Computed values

PET-OMat-S (machine-learned potential) gives BiBa4Sb in I4mm, #107 (biaxially strained by -3% in the (001) plane) an E(ε) − E(0) of 10.73 meV atom⁻¹ and an avg. in-plane stress (+ = tension) of -1.341 GPa.

DFT (LDA) gives HfSSe in P3m1 (-1.5% uniaxial strain along [1-100]) an E(ε) − E(0) of 2.344 meV atom⁻¹ and a uniaxial stress (tension positive) of -2.018 GPa.

rigid-ion Morse (force field) gives rhombohedral TiBaO3 (ε_biax = +3% in the (0001) plane, all other strains zero) (remark: doubtful) an E(ε) − E(0) of 27.21 meV atom⁻¹ and an avg. in-plane stress (+ = tension) of 10.56 GPa.

DFT-r2SCAN gives Zn4InScO7 in P63/mmc (+3% biaxial strain in the (0001) plane, other dimensions held) an E(ε) − E(0) of 24.12 meV atom⁻¹ and an avg. in-plane stress (+ = tension) of 9.821 GPa.

SevenNet-l3i5 (machine-learned potential) predicts that MoZrN2 in R-3m, #166 (+3.6% [11-20]/[0001] shear strain) has an E(ε) − E(0) of 4.202 meV atom⁻¹ and a shear stress of 3.274 GPa.

optB88-vdW gives Ge9SnSi2 in Cm, #8 (+3% uniaxial strain parallel to [010]) an E(ε) − E(0) of 7.117 meV atom⁻¹ and a uniaxial stress (tension positive) of 3.043 GPa.

DFT-PBEsol predicts that YAl3O6 in R3 (+2.4% uniaxial strain along [0001]) has an E(ε) − E(0) of 4.437 meV atom⁻¹ and a uniaxial stress (tension positive) of 6.460 GPa.

PBE+D3(BJ) gives In6SbAs5 in P3m1 (-2% uniaxial strain along [0001]) an E(ε) − E(0) of 2.950 meV atom⁻¹ and a uniaxial stress (tension positive) of -1.599 GPa.

MACE-MPA-0 (machine-learned potential) gives HgCdSSe in R3m, #160 (-1.5% uniaxial strain parallel to [0001]) an E(ε) − E(0) of 1.216 meV atom⁻¹ and a uniaxial stress (tension positive) of -0.897 GPa.

MACE-MPA-0 (machine-learned potential) predicts that zinc-blende InSb in F-43m (-1% uniaxial strain along [110]) has an E(ε) − E(0) of 0.532 meV atom⁻¹ and a uniaxial stress (tension positive) of -0.476 GPa.

PET-OMAD-S (machine-learned potential) predicts that rh-In2O3 (biaxially strained by +1% in the (0001) plane) has an E(ε) − E(0) of 2.200 meV atom⁻¹ and an avg. in-plane stress (+ = tension) of 2.812 GPa.

GFN1-xTB (tight binding) gives Ti4CN3 in C2/m, #12 (ε_biax = +2.25% in the (001) plane, all other strains zero) an E(ε) − E(0) of 16.88 meV atom⁻¹ and an avg. in-plane stress (+ = tension) of 11.20 GPa.

MACE-MPA-0+D3(BJ) (machine-learned potential) gives Al4SbAs3 in P-43m, #215 (biaxially strained by +1.5% in the (001) plane) an E(ε) − E(0) of 2.820 meV atom⁻¹ and an avg. in-plane stress (+ = tension) of 1.239 GPa.

PET-MAD-S 1.6 (machine-learned potential) predicts that NbCu2N2Br in P-6m2, #187 (biaxially strained by +1.5% in the (10-10) plane) has an E(ε) − E(0) of 3.053 meV atom⁻¹ and an avg. in-plane stress (+ = tension) of 4.127 GPa.

MACE-MPA-0 (machine-learned potential) gives TaNbN2 in Amm2 (+1% uniaxial strain along [100], other dimensions held) an E(ε) − E(0) of 1.814 meV atom⁻¹ and a uniaxial stress (tension positive) of 5.383 GPa.

PBE+D3(BJ) gives Hf3Te4 in R-3m, #166 (biaxially strained by -1.5% in the (0001) plane) (remark: doubtful) an E(ε) − E(0) of 3.494 meV atom⁻¹.